Simulation summary

the isolated neutral Na–V diatomic system (lowest-energy state found, separate α and β spatial orbitals) was studied in scalar-relativistic Hartree-Fock (remark: unlike r2SCAN's), where its net number of unpaired spins at a separation of 0.9 Å equals 4. Within r²SCAN, O-site N in amorphous In-Ga mixed oxide ([In]:[Ga] = 2:1) (at the oxygen site with four indium nearest neighbours at 2.08, 2.14, 2.15 and 2.40 Å prior to defect formation) (remark: a learned potential made the glass; not checked against measurements, and a related check on crystals missed; one site in one model) is found to have a (-1/+1) CTL above the VBM of 0.82 eV. Within harmonic transition-state theory on RPBE//rev-vdW-DF2, the surface reaction Al(N(CH3)2)Cl2(ads) → AlCl2(ads) + N(CH3)2(ads) on the Al termination of Al3Ta(110) is found to have a log10 of the forward rate coefficient in s⁻¹ at 200 °C of 2.3, a log10 of the forward rate coefficient in s⁻¹ at 300 °C of 4.3, a log10 of the forward rate coefficient in s⁻¹ at 400 °C of 5.7, a log10 of the backward rate constant in site⁻¹ s⁻¹ at 300 °C and unit coverages of 7.8 and a log10 of the probability of reaction per surface impingement from the gas at 300 °C of -1.3. Within ωB97M-V//r²SCAN+rVV10 with a CCSD(T) cluster correction, the reaction O-GaMe2* + H2O + H2O → O-GaMe(OH)* + CH4 + H2O (co-reactant's ligand exchange; following O-H* + GaMe3 → O-GaMe2* + CH4; the grafted Ga is bonded to one O and one OH of the surface) on α-cristobalite SiO2(101) with single silanols (one OH per surface Si) at 4.9 per nm² (surface supercell of 1.63 nm²) (remark: r2SCAN+rVV10 missed its lab check on barriers) is found to have a forward reaction barrier from the adsorbed state of 1.41 eV, a transition-state energy relative to the separated reactants of -0.02 eV and an Eb,rev referenced to the adsorbed products of 2.07 eV. Within LDA, the tetragonal (P42/nmc) phase of Hf0.5Zr0.5O2 doped with La on 6.25% of cation sites, with 1.56% of the O sites vacant for charge compensation (Hf15Zr15La2O63 SQS supercell, one configuration, matched to the polar phase's (111) plane at +3% biaxial strain, own lowest-energy orientation) (remark: the same calculation in r2SCAN+rVV10 missed its lab check; the tetragonal cell is distorted, and is tetragonal only on average) is found to have an energy above the polar Pca2_1 film of -4.7 meV per formula unit. Interstitial phosphorus in zinc-blende AlAs was studied in r²SCAN (remark: the guest may have taken a host atom's site; this charge state isn't settled), where its shortest P–As separation, defect charge +2 equals 2.32 Å. adsorbed HCl on a bare α-MoO3 (010) surface (molecularly adsorbed at 0.77 per nm²) was studied in r²SCAN+rVV10, where its d_min(H···O) for Cl-H···O hydrogen bonds donated by the adsorbate equals 2.19 Å and its largest change in Cl-H bond length on adsorption equals 0.005 Å. the gas-phase reaction SiH3(iPr-amd) → SiH3 + iPr-amd (iPr-amd: N,N'-diisopropylacetamidinato) was studied in a collision-limit estimate on ωB97M(2)//PBE0-D3(BJ) (remark: not checked against measurements), where its upper-limit estimate of log10(k∞ / s⁻¹) at T = 200 °C equals -23.1, its upper-limit estimate of log10(k∞ / s⁻¹) at T = 300 °C equals -15.7 and its upper-limit estimate of log10(k∞ / s⁻¹) at T = 400 °C equals -10.4. Within scalar-relativistic MP2, the isolated neutral P–Cl diatomic system (most stable electronic state found, E = 0 for the dissociated atoms) (remark: not checked against measurements) is found to have a V(r = 1.6 Å) of 0.032 eV and a V(r = 1.8 Å) of -2.632 eV. Within HSE06, Ca/W co-doped tetragonal Hf0.5Zr0.5O2 (P42/nmc) with 6.25% Ca and 6.25% W on the cation sites (relaxed lattice parameters and positions (zero stress), one Hf14Zr14Ca2W2O64 SQS, no configurational averaging) (remark: not checked against measurements; the tetragonal cell is distorted, and is tetragonal only on average) is found to have a calculated bandgap (counting any defect levels) of 4.52 eV. Within HSE06, oxygen vacancy in amorphous mixed In–Zn oxide, metal ratio In:Zn = 2:1 (sample-averaged) (remark: a learned potential made the glass; not checked against measurements) is found to have a migration energy for long-range transport measured from the global-minimum site, charge state +2 of 1.15 eV. Within r²SCAN, interstitial O in amorphous In-Ga-Zn oxide (In:Ga:Zn = 1:3:2) (at a site where it rests at charge 0 as a peroxide ion, with O bonded to Zn at 2.06 Å, In at 2.16 Å, Zn at 2.17 Å, and O bonded to Zn at 1.94 Å, Zn at 1.99 Å) (remark: a learned potential made the glass; not checked against measurements, and a related check on crystals missed; the RPA puts such levels lower in energy; one site in one model) is found to have a (-2/0) CTL below the CBM of 1.10 eV. polar orthorhombic (Pca21) Hf0.5Zr0.5O2 with Sm on 6.25% of the cation sites and compensating vacancies on 1.56% of the O sites (stress-free, one quasi-random Hf15Zr15Sm2O63 cell, uniform polarization reversal with the polar and spacer layers swapping roles) was studied in PBEsol (remark: the same calculation in r2SCAN+rVV10 missed its lab check; real films switch at far lower fields), where its intrinsic Ec from the steepest slope of the path (forward) equals 10.4 MV/cm and its Ec (intrinsic, max. path slope, backward) equals 7.0 MV/cm. Within PBEsol, random substitution of silicon by germanium in tetragonal molybdenum silicide (MoSi2) in I4/mmm (12.2 defects per 100 lattice sites, i.e. 18% of the Si sublattice) is found to have a closest Ge···Ge contact of 2.64 Å, a smallest separation between any germanium atom and its nearest molybdenum neighbour of 2.58 Å, a smallest separation between any germanium atom and its nearest silicon neighbour of 2.60 Å, a closest Mo···Mo contact of 3.16 Å, a smallest separation between any molybdenum atom and its nearest silicon neighbour of 2.55 Å and a closest Si···Si contact of 2.55 Å. Within optB88-vdW//rev-vdW-DF2, RuO2* dissociation to RuO* + O* on I/Ru(0001) with 5.9 I atoms/nm² (A = 1.02 nm²) (remark: the same calculation in rev-vdW-DF2 missed its lab check on clean surfaces' barriers; the barrier may be too high, as the path starts above the reactants' lowest state; any barrier to entering the layer is left out) is found to have an ETS relative to the gas-phase reactant of -3.65 eV. An inhibitor layer of aniline (bound by aniline + OH* → C6H6N* + H2O) on amorphous WO3 slab with a surface OH density of 4.1 per nm², modeling the native oxide on tungsten (surface cell area 1.46 nm², 0.7 molecules nm⁻²) was studied in r²SCAN+rVV10 (remark: one patch of a glass that a learned potential made; this layer may not form), where its surface coverage θ from the molecules' van der Waals radii equals 0.19, its diameter of the largest opening between the molecules equals 9.1 Å and its ⟨z_top⟩ of the adsorbed molecules relative to the surface equals 4.1 Å. Within r²SCAN+rVV10, Au single atom on a free-standing 1H-MoTe2 monolayer with a single O-for-Te substitution in the top Te layer (adsorbed state reached from the upper face, periodic substrate layer of 63 atoms) is found to have a HOMO level, with the atom-side vacuum level as zero of -4.92 eV and an energy of the lowest unoccupied state referenced to the atom-side vacuum level of -4.41 eV. F(ads) on NiSi(111), Ni/Si-terminated was studied in optB88-vdW//rev-vdW-DF2 (remark: the same calculation in rev-vdW-DF2 missed its lab check on binding energies), where its adsorption Gibbs free energy ΔG_ads(T, p) at T = 200 °C and p = 10 Pa, harmonic approximation equals -4.61 eV, its adsorption Gibbs free energy ΔG_ads(T, p) at T = 300 °C and p = 10 Pa, harmonic approximation equals -4.40 eV and its adsorption Gibbs free energy ΔG_ads(T, p) at T = 400 °C and p = 10 Pa, harmonic approximation equals -4.19 eV. Nb_Ir at the 1/2⟨110⟩ edge dislocation in cubic Ir in Fm-3m (1/2⟨110⟩(111) slip system, dislocation line along ⟨112⟩, one defect every 9.4 Å along the dislocation) was studied in r²SCAN on PBEsol geometries (remark: this method missed its lab check in other metals), where its Eb to the dislocation, positive if attractive equals 0.73 eV. Within r²SCAN, silicon incorporated on the nitrogen sublattice in cubic zirconium nitride (ZrN) in Fm-3m (remark: not checked against measurements) is found to have an E_sol(Si) vs. bulk Si and N2 of 5.76 eV. the reaction Al(CH3)2Cl* → Al(CH3)Cl* + CH3* on Mo(110) was studied in optB88-vdW//rev-vdW-DF2 (remark: this method puts whole depositions too far uphill; a pose with a barely broken bond is lower), where its reaction energy relative to isolated adsorbed species, without coadsorbate interactions equals -0.12 eV. Within LAK on r²SCAN geometries, an O atom (bonded to 3 In and 1 Zn; 3.07 Å from the defect) at an O vacancy holding two H (charge +2; as one H on metal and a hydroxyl; the missing O was bonded to 2 In and 2 Zn; nearest metals Zn at 1.7 Å, Zn at 1.9 Å, In at 2.9 Å, In at 3.4 Å and Ga at 3.5 Å) in a-InGaZnO4 model prepared by cooling at 270 K/ps (remark: such values missed their lab check; a learned potential made the glass; includes a lasting rearrangement of the glass) is found to have a NQCC C_Q for ¹⁷O of -2.69 MHz. Within transition-state theory on rev-vdW-DF2//r²SCAN+rVV10, iodoethane adsorbed on amorphous HfO2 with 6.7 OH per nm² (1.19 nm² cell, gas at 10 Pa) (remark: not checked against measurements; one patch of a glass that a learned potential made) is found to have a base-10 logarithm of the equilibrium fractional coverage of the intact adsorbate at 250 °C, without reactions of -6.2. The reaction P-O + H2 → P-H + H-O of one molecule with one P-O bond in phosphorus-doped oxide (PSG) with 1 P per 8 Si (Si32P4O74 cell) (one typical scissile bond of 1.57 Å, first coordination shell of the attacked P: 4 O, of the leaving O: 1 P and 1 Si subtending 153°) was studied in r²SCAN+rVV10 (remark: the glass is a bond-switching model; the highest of 2 saddles; the H passes by way of another atom; a higher saddle may lie on the way), where its zero-point energy correction to the transition-state energy relative to the free gas and the empty glass equals 0.14 eV.